DFT-PBE gives ordered Ge0.5Si3Sn0.5C3 (R3m, #160) (under uniaxial strain of +1% in the [11-20] direction) an electronic density of states near the Fermi level (within about 0.4 eV) of 0.122 states/eV per atom, a strain energy per atom of 0.909 meV per atom and a stress along the uniaxial loading direction (positive for tension) of 2.387 GPa. DFT-PBE predicts that Sn3O (P312) has an electronic density of states near the Fermi level (within about 0.4 eV) of 0.385 states/eV per atom. DFT-r2SCAN gives Si2CGe (Cm, #8) (+3% [100] uniaxial strain, lateral dimensions fixed) an electronic density of states near the Fermi level (within about 0.4 eV) of 0.181 states/eV per atom, a strain energy per atom of 9.441 meV per atom and a stress along the uniaxial loading direction (positive for tension) of 6.763 GPa. DFT-PBE gives TiMo2SnS8 (C2/m, #12) an electronic density of states near the Fermi level (within about 0.4 eV) of 0.495 states/eV per atom. DFT-PBE predicts that 312 MAX phase Ti3C2Ge ((0001) plane strained biaxially by -1.5%) has an electronic density of states near the Fermi level (within about 0.4 eV) of 0.306 states/eV per atom. DFT (LDA) gives AuCu3Sn4 (Pmma, #51) an electronic density of states near the Fermi level (within about 0.4 eV) of 0.343 states/eV per atom. r2SCAN+rVV10 gives Ta3AlC2 (P6_3/mmc, #194) an electronic density of states near the Fermi level (within about 0.4 eV) of 0.181 states/eV per atom. DFT-PBE predicts that Ba3TaTi2O9 (P4/mmm, #123) has an electronic density of states near the Fermi level (within about 0.4 eV) of 0.189 states/eV per atom and a largest local spin magnetic moment μ_spin of 0.233 μ_B. optB88-vdW predicts that PbSnCl6 (Pmma) (remark: doubtful) has an electronic density of states near the Fermi level (within about 0.4 eV) of 0.623 states/eV per atom. DFT-PBEsol gives Al5BN3P3 (Cm, #8) (external pressure of 6 GPa) an electronic density of states near the Fermi level (within about 0.4 eV) of 0.087 states/eV per atom. DFT-PBE predicts that V4CP2 (P-62m, #189) (under uniaxial strain of -1.5% in the [11-20] direction) has an electronic density of states near the Fermi level (within about 0.4 eV) of 0.643 states/eV per atom, a strain energy per atom of 2.396 meV per atom and a stress along the uniaxial loading direction (positive for tension) of -4.421 GPa. TPSS predicts that Hf5NbN6 (P-3m1, #164) has an electronic density of states near the Fermi level (within about 0.4 eV) of 0.317 states/eV per atom. DFT-PBEsol gives Co3NiSi8 (Pmmm, #47) (under uniaxial strain of +3% in the [001] direction) an electronic density of states near the Fermi level (within about 0.4 eV) of 0.280 states/eV per atom. DFT-r2SCAN predicts that In3Cu5O4 (Cm, #8) (external pressure of 4.5 GPa) (remark: doubtful) has an electronic density of states near the Fermi level (within about 0.4 eV) of 0.169 states/eV per atom. DFT-PBE predicts that HfNb3O8 (Immm) (-0.8% biaxial strain in the (001) plane) has an electronic density of states near the Fermi level (within about 0.4 eV) of 0.466 states/eV per atom. rev-vdW-DF2 gives ZnFeSe2 (P-4m2, #115) (under uniaxial strain of -1% in the [001] direction) (remark: doubtful) an electronic density of states near the Fermi level (within about 0.4 eV) of 0.748 states/eV per atom.